DFT results

With DFT (PBE), we obtain for cubic MgAl2N2F2 (space group F-43m) a volume per atom of 11 Å³/atom.